Calculated properties

With DFT (PBEsol), we obtain for ZrAuIn [P63mc] a DOS within ~0.2 eV of EF of 0.330 states/eV per atom and a relative energy E_rel (reference: F-43m structure) of 37.74 meV per atom.
With HSE06 hybrid DFT, we obtain for hexagonal HfAgNiAl [P63mc] (fixed HfPdNiAl cell) a DOS within ~0.2 eV of EF of 0.454 states/eV per atom.
Calculations on orthorhombic La2ZnCu [Amm2] with DFT (PBEsol) yield a DOS within ~0.2 eV of EF of 1.127 states/eV per atom, an average vF of 2.394 10⁵ m/s, a VRH shear modulus G of 10.17 GPa, an E_Hill of 28.24 GPa, a ħω_p (directional average) of 3.442 eV and a directionally averaged resistivity–mean free path product of 14.29 10⁻¹⁶ Ω m².
Calculations on orthorhombic NbPd2 [Immm] (P = 2 GPa) with DFT-LDA yield a DOS within ~0.2 eV of EF of 0.584 states/eV per atom and an average vF of 5.820 10⁵ m/s.
With WC, we obtain for AuMgCuZn [F-43m] (on the lattice of AuAgCuZn) a DOS within ~0.2 eV of EF of 0.258 states/eV per atom and an average vF of 12.70 10⁵ m/s.
With DFT-LDA, we obtain for hexagonal Cd3SeC3 [P-6m2] a DOS within ~0.2 eV of EF of 0.288 states/eV per atom.
Calculations on monoclinic Sr2LuWO6 [C2/m] (strained +6.75% in shear between [100] and [010]) with MS1 yield a DOS within ~0.2 eV of EF of 0.355 states/eV per atom.
With DFT (PBEsol), we obtain for SnGe [P63mc] (-0.5% uniaxial strain along [0001]) a DOS within ~0.2 eV of EF of 0.039 states/eV per atom, an E(ε) − E(0) of 0.249 meV per atom and a uniaxial stress σ (positive in tension) of -0.539 GPa.
Calculations on hexagonal Pd2Ge with r2SCAN+SOC yield a DOS within ~0.2 eV of EF of 0.239 states/eV per atom.
Calculations on tetragonal LaRuRhAs2 [I-4m2] with r2SCAN meta-GGA yield a DOS within ~0.2 eV of EF of 0.467 states/eV per atom, a ħω_p (directional average) of 3.557 eV, a basal-plane Drude plasma energy ħω_p of 3.400 eV, an intraband plasma frequency ωp (E ∥ c) of 3.851 eV, a directionally averaged resistivity–mean free path product of 20.49 10⁻¹⁶ Ω m² and a basal-plane resistivity scaling figure of merit (ρ0λ) of 22.59 10⁻¹⁶ Ω m².
Calculations on tetragonal DyMn2Si2 [I4/mmm] with PBEsol+SOC yield a DOS within ~0.2 eV of EF of 1.765 states/eV per atom, a highest spin magnetic moment among all atomic sites of 4.594 μ_B and a largest orbital moment magnitude on any atom of 2.750 μ_B.
Calculations on cubic IrAgCuGa [F-43m] (fixed IrPdCuGa cell) with DFT-LDA yield a DOS within ~0.2 eV of EF of 0.346 states/eV per atom and an average vF of 7.708 10⁵ m/s.
Calculations on monoclinic Tl7Sn3 [C2/m] with HSEsol yield a DOS within ~0.2 eV of EF of 0.375 states/eV per atom.
Calculations on tetragonal ZrTiPd [P4/mmm] with HSE06 hybrid DFT yield a DOS within ~0.2 eV of EF of 0.525 states/eV per atom, a VRH shear modulus G of 58.18 GPa, an E_Hill of 153.3 GPa, an elastic stiffness c11 of 228.3 GPa, an elastic stiffness c12 of 79.20 GPa and an elastic stiffness c13 of 114.7 GPa.
Calculations on hexagonal MgHf4InN2 [P-6m2] (fixed MgTi4InN2 cell) with DFT-LDA yield a DOS within ~0.2 eV of EF of 0.397 states/eV per atom.
Calculations on tetragonal Ni4NbV3 [I4/mmm] with HSE06 hybrid DFT yield a DOS within ~0.2 eV of EF of 0.576 states/eV per atom.